Computed values

Q: What does rev-vdW-DF2 give for an ordered monolayer of the sulfonic acid C4H10O3S (R-SO3H → RSO3* + ½ H2, R = butyl) on bare Ni(111) (3.21 molecules per nm², 1 per cell) (remark: this kind of calculation missed its lab check; such tilts were far too large)?
A: The tilt of the tails from the surface normal is 51 degrees.